We ran RPBE//r²SCAN+rVV10 on the etch step (*Si)3SiH + HF(g) → (*Si)2SiHF + *SiH (HF breaking the Si-Si back bond) on Si(111):H with one H per top Si (surface area of 1.15 nm² per cell) (remark: not checked against measurements) and found that its adsorption energy before reaction (negative if bound) is 0.02 eV and its reaction energy (from the separated reactants to the product) is 0.17 eV. When the reaction Hf-O-H* + SiMe3(NMe2) → Hf-O-SiMe3* + HNMe2 (next cycle's ligand exchange; following O-H* + HfCl4 → O-HfCl3* + HCl and then O-HfCl3* + H2O → O-HfCl2(OH)* + HCl and then O-HfCl2(OH)* + H2O → O-HfCl(OH)2* + HCl and then O-HfCl(OH)2* + H2O → O-Hf(OH)3* + HCl; the grafted Hf is bonded to one O and one OH of the surface) on OH-terminated α-cristobalite SiO2(101), 4.9 single SiOH/nm² (A = 1.63 nm² per surface cell) is calculated with RPBE//r²SCAN+rVV10 (remark: not checked against measurements), the adsorption energy before reaction (negative if bound) is 0.23 eV, the reaction energy (from the separated reactants to the separated products) is -0.66 eV, the reaction energy (from the separated reactants to the adsorbed products, before desorption) is -0.46 eV and the desorption energy of the gaseous product is -0.20 eV.